Simulation summary

According to vdW-DF-cx, Co2CrTe4 (space group P-42m) (remark: not the ground state) has an electronic DOS in a window of about ±0.2 eV centered on the Fermi energy of 0.891 states/eV per atom, a near-E$_{F}$ spin polarization of 22.55 % and a largest single-site spin moment (m$_{max}$) of 0.836 Bohr magnetons. According to GGA-PBEsol, tetragonal TiCoAl (space group I4mm, #107) (-1% uniaxial strain parallel to [001]) has an electronic DOS in a window of about ±0.2 eV centered on the Fermi energy of 0.948 states/eV per atom, a mean magnitude of the group velocity on the Fermi surface of 2.255 10⁵ m/s, an isotropically averaged Drude plasma energy of 3.439 eV, an unscreened plasma energy in the basal plane of 3.318 eV, an unscreened plasma frequency along c of 3.670 eV and a product of resistivity and electron mean free path, averaged over directions of 12.31 10⁻¹⁶ Ω m².